Formula, Space group, Method, Mixing energy relative to Te2As2S and Te2P2S in the R-3m structure [meV per atom]
Te4As3PS2, "Cm, No. 8", LDA, 5.069